DFT results

CsSbSe2 (No. 14) by RPBE → energy of formation -0.70 eV/atom